Q: What does r²SCAN give for Ba2HfRuSiO3 [P4/nmm]?
A: The K0 is 94 GPa.

Task: estimate the HSE06 result for ordered In1.5Ga0.5O3 [Pna2_1].
Answer: calculated smallest valence-to-conduction band separation at the same k-point 2.93 eV, calculated band-gap energy (incl. SOC) 2.93 eV, ρ_calc 6.66 g/cm³ and signed distance to the hull of all other phases (positive above) 40 meV atom⁻¹

Q: What does r²SCAN give for Co2IrPt2 [I4/mmm]?
A: The ρ_calc is 17.31 g/cm³, the signed distance to the hull of all other phases (positive above) is 69 meV atom⁻¹, the cohesive energy of the solid is 5.63 eV per atom and the electronic DOS g(EF) is 1.01 per eV per atom.

Q: What does r²SCAN give for Sr5NiPd2Zn2(001) surface [Pnma] (no spin)?
A: The surface energy per unit area is 0.65 J/m².

Q: What does r2SCAN+rVV10 give for K2Ga6Sn7Sb4 [F-43m]?
A: The calculated smallest valence-to-conduction band separation at the same k-point is 0.23 eV.

Task: estimate the r²SCAN result for aluminum monobromide [F-43m].
Answer: calculated band gap Eg 1.64 eV

Q: What does PBEsol give for Li7Ho2Ir4B6 [P4/mbm] (remark: 4f levels left out)?
A: The calculated band gap Eg is 0.00 eV.

Q: What does r2SCAN+rVV10 give for Ba2La8Al2As2O3 [I4/mmm]?
A: The E_surf for the lowest-energy termination of the most easily formed face is 0.44 J/m² and the electron work function for the energetically most favorable surface orientation and termination is 2.32 eV.